Simulation summary

* YBi3O6 in P21: r2SCAN density 7.82 g/cm³, energy above competing phases 53 meV/atom, cohesive energy 4.70 eV/atom
* NiPt in Pm: r2SCAN density 15.84 g/cm³, energy above competing phases 51 meV/atom, cohesive energy 5.25 eV/atom, states at Fermi level 0.75 per eV per atom
* La2MgSnO6 in R-3: r2SCAN density 6.66 g/cm³, energy above competing phases 14 meV/atom, cohesive energy 6.05 eV/atom
* NiPd5Zn2 in Pmmm: r2SCAN density 10.73 g/cm³, energy above competing phases 47 meV/atom, cohesive energy 3.83 eV/atom, states at Fermi level 0.55 per eV per atom
* Na2Ge(OH)6 in R-3: r2SCAN+rVV10 density 2.95 g/cm³, energy above competing phases -11 meV/atom, cohesive energy 3.95 eV/atom
* Sc2HfC2Bi2 in R-3m: r2SCAN+rVV10 density 8.59 g/cm³, energy above competing phases 74 meV/atom, cohesive energy 5.83 eV/atom, states at Fermi level 0.22 per eV per atom
* Sc3NiPt2 in P-3m1: r2SCAN density 9.46 g/cm³, energy above competing phases 1 meV/atom, cohesive energy 5.73 eV/atom, states at Fermi level 0.59 per eV per atom
* ScMnCo in Cmcm: r2SCAN density 5.80 g/cm³, energy above competing phases 19 meV/atom, cohesive energy 4.21 eV/atom, states at Fermi level 0.62 per eV per atom
* Ru4Pt3 in Pnma: r2SCAN density 16.45 g/cm³, energy above competing phases 39 meV/atom, cohesive energy 6.03 eV/atom, states at Fermi level 0.95 per eV per atom
* KSbS2 in P1: r2SCAN density 3.07 g/cm³, energy above competing phases 45 meV/atom, cohesive energy 3.15 eV/atom; vs lab value: KSbS2 (monoclinic, C2/c): density 3.26 g/cm³ (X-ray density)
* Li2Cu2SiTe4 in Pnma: r2SCAN density 5.11 g/cm³, cohesive energy 3.16 eV/atom
* Mo3Sb2O12 in Pbcn: r2SCAN density 3.97 g/cm³, energy above competing phases 60 meV/atom, cohesive energy 5.14 eV/atom